{"compound": "AgGaMg2Te4", "space_group": "I-42m", "system": "+4.5% uniaxial strain along [001]", "method": "r2SCAN meta-GGA", "lowest optical phonon at the zone centre (negative if imaginary) [cm⁻¹]": 41.97}